Calculated properties

Compound & Symmetry & Case & Theory & Remark & Isotropic ¹¹B hyperfine coupling a [MHz] & Axial ¹¹B hyperfine coupling b (A∥ = a + 2b) [MHz] \\
\hline
BN & F-43m & C on B's site, charge 0, spin 1/2, about C3v symmetry, nucleus: B with 4 N at 1.55 to 1.56 Å, 2.35 Å from the atom with the most spin, mean of 3 alike & hybrid DFT (HSE06) & this charge is never the stable one; in a test radical the isotropic part was over 25% off the all-electron value & 17.9 & 1.23 \\